{"formula": "As₂Te₂Se", "sg": "R3̄m", "xc": "vdW-DF-cx", "net magnetization [μB/atom]": 0.00}
{"formula": "dimercury sulfate", "sg": "C2", "xc": "HSE06", "electronic part of the relative permittivity (εel)": 3.32, "frequency of the lowest-lying optic mode at the zone centre [cm⁻¹]": 26, "maximum phonon frequency ω_max at Γ (with NAC) [cm⁻¹]": 1242}
{"formula": "KTa(BO₃)₂", "sg": "R3̄", "xc": "HSE06, of the electrons alone, at long wavelengths", "n_max − n_min": 0.237, "optical index n": 1.721}
{"formula": "MgCuGa", "sg": "Imma", "xc": "r2SCAN", "solar absorptance αs (flat surface) [%]": 26, "localized surface plasmon resonance quality factor −ε1/ε2 at 250 nm": 1.14, "250 nm reflectivity [%]": 62, "visible light transmittance of a film 10 nm thick [%]": 16}
{"formula": "BiRhO₃", "sg": "R3m", "xc": "r2SCAN", "volume [A^3/atom]": 13.1}
{"formula": "TlIn2Cl3", "sg": "Cmcm", "xc": "r2SCAN", "largest principal effective mass of holes [m_e]": 1.96, "valence-band DOS effective mass [m_e]": 0.82, "separation ΔE between the top valence band and the next lower band at the hole band edge [eV]": 1.43, "minimum splitting between the top two valence bands near the VBM [eV]": 1.17}
{"formula": "Rb2HfO3", "sg": "Cmcm", "xc": "r2SCAN, of the electrons alone, at long wavelengths", "optical index n": 1.724, "n_max − n_min": 0.079}
{"formula": "RbPb4CuTe5", "sg": "I-4", "xc": "r2SCAN, averaged at 300 K", "average hole effective mass [m_e]": 1.93}